KHClI (space group Pm, #6) by HSE (remark: doubtful) => reciprocal of the direction-averaged inverse hole effective mass 1.405 m₀
Ag2LuGaSe2Te2 (space group C2, #5) by r²SCAN+D3(BJ)-ATM => reciprocal of the direction-averaged inverse hole effective mass 0.693 m₀
ZnHfO3 (space group R-3, #148) by HSE (remark: doubtful) => reciprocal of the direction-averaged inverse hole effective mass 1.507 m₀
Li4BaP2 (space group R-3m, #166) by r²SCAN => reciprocal of the direction-averaged inverse hole effective mass 0.529 m₀
Cu3VO3Te (space group R3m, #160) by r²SCAN => reciprocal of the direction-averaged inverse hole effective mass 2.143 m₀
Sn6SiS6O2 (space group Imm2, #44) by rVV10 (remark: doubtful) => reciprocal of the direction-averaged inverse hole effective mass 0.714 m₀
Li2RhO2F (space group P-3m1) by r²SCAN (remark: doubtful) => reciprocal of the direction-averaged inverse hole effective mass 5.261 m₀
CsNa2BiBr6 (space group R3, #146) by r²SCAN+D3(BJ)-ATM => reciprocal of the direction-averaged inverse hole effective mass 2.600 m₀
K2TlBiI4Br2 (space group P1, #1) by GGA-PBEsol => reciprocal of the direction-averaged inverse hole effective mass 0.374 m₀, GH 3.81 GPa, Hill-averaged Young's modulus 10.43 GPa, Poisson's ratio (Voigt–Reuss–Hill average) 0.368, isotropic aggregate VP 2.021 km s⁻¹
ordered Mg0.4Zn0.6Se0.6Te0.2S0.2 (space group Cm, #8) by DFT-LDA (remark: doubtful) => reciprocal of the direction-averaged inverse hole effective mass 0.577 m₀
ordered PtSe0.75S1.25 (space group Pm, #6) by BEEF-vdW (remark: doubtful: it relaxed to a cell whose proportions differ from the given one's by over 8%) => reciprocal of the direction-averaged inverse hole effective mass 1.762 m₀, GH 15.71 GPa, Hill-averaged Young's modulus 39.34 GPa, highest Γ-point phonon frequency of the simulation cell 315.8 cm^-1, excess enthalpy over a mechanical mixture of R-3m PtS2 and R-3m PtSe2 5.953 meV atom⁻¹, Poisson's ratio (Voigt–Reuss–Hill average) 0.252
Ba3GeO5 (space group P-43m, #215) by HSE (remark: doubtful) => reciprocal of the direction-averaged inverse hole effective mass 1.021 m₀